Crystal	Space group	System	Functional	Remark	Result
Mg3BeSTe3	R3m	-	TM	-	average electron effective mass 0.29 m_e
Cs2RbRhF6	R-3, rhombohedral	applied [11-20]–[0001] shear of +0.75%	DD-r2SCANH	-	computed energy band gap 8.07 eV
Cd2SiTe4	I-42m, tetragonal	-	LDA	-	ΔHf -0.20 eV atom⁻¹
Cd3HgS2Se2	R3m, rhombohedral	applied [0001]–[11-20] shear of +3.38%	r²SCAN	-	computed lowest direct band-gap energy E_dir 0.495 eV
lead niobate (PbNb2O6)	C2/m, monoclinic	biaxially strained by -3% in the (001) plane	ωB97X	-	computed energy band gap 8.87 eV
CsH2As	Amm2, orthorhombic	-	r²SCAN	-	average electronic part of the relative permittivity 3.717; directionally averaged long-wavelength refractive index 1.928
AgCuHgGeSe4	I-4, tetragonal	biaxially strained by +0.5% in the (100) plane	GGA-PBEsol	without LO-TO splitting	highest Γ-point phonon frequency 255 cm^-1
CaPtSi	P4/nmm, tetragonal	-	MACE-MPA-0 (machine-learned potential)	-	bulk modulus K 73 GPa
GaAl4Sb5	Cm	-	r²SCAN	-	ΔHf -0.26 eV atom⁻¹
ordered Hf1.5Ti0.5Rh	P4mm, tetragonal	-	HSE06	-	near-Fermi-level density of states (DOS, window half-width ≈ 0.2 eV) 0.405 states/eV per atom
YCuSe2	R-3m, rhombohedral	-	GGA-PBEsol	-	average electron effective mass 0.61 m_e
CrAl2Ga2	Fmmm, orthorhombic	-	r²SCAN	doubtful: the cell and its end members may not have kept one structure	energy of mixing ΔE_mix (reference states: CrGa4 and CrAl4, both in space group Im-3m) -11.95 meV/atom